Formula, Symmetry, Method, Volume per atom [Å3/atom]
Ru2CoNiAl4, Cmmm, DFT-PBEsol, 12.4